Computed values

Crystal & Space group & System & Method & Remark & E_vac − E_VBM [eV] \\
\hline
NiWO4 (nickel tungstate) & P2/c, #13 & (0 0 1) face, 9.8 Å thick film & r²SCAN & not the ground state & 6.85 \\
PtS2 (platinum disulfide) & P-3m1, #164 & 2D sheet, 4 ML & PBE+D3(BJ) & - & 5.30 \\
InGaSSe & - & neutral Se vacancy in a sheet, 36-atom cell & GGA-PBEsol & doubtful & 5.59 \\
AgNO2 (silver nitrite) & Imm2, #44 & 2D sheet, 3 ML & HSE06@PBE & - & 7.51 \\